Simulation summary

Formula; Space group; Functional; Cell volume per atom [Å^3/atom]
copper magnesium nickel oxide CuMgNi3O5; #12; r2SCAN+rVV10; 9.1